Calculated properties

r2SCAN+rVV10 predicts that polar orthorhombic (space group No. 29) HfO2 with Ca on 3.12% of cation sites, compensating V_O on 1.56% and uncompensated V_O on 1.56% of O sites (zero stress, single Hf31CaO62 SQS, single domain, axis 1 ∥ long axis, axis 3 ∥ P (fluorite reference)) (remark: not checked against measurements) has a stiffness matrix element C11 of 389 GPa, a stiffness matrix element C22 of 392 GPa, a stiffness matrix element C33 of 387 GPa, a stiffness matrix element C23 of 130 GPa, a stiffness matrix element C13 of 120 GPa and a stiffness matrix element C12 of 154 GPa.
DFT-r2SCAN predicts that Cu_i at the Al core of the perfect 60° dislocation in AlAs in F-43m, #216 (Burgers vector 1/2⟨110⟩, line along ⟨110⟩, glide plane (111), core structure: glide set, with a 5/7 ring and a single period, one defect per 16.1 Å of line) has a nearest-neighbour distance of Cu in the bulk, charge state +1 of 2.49 angstrom and a Löwdin charge of Cu in the bulk, charge state +1 of 0.83 e.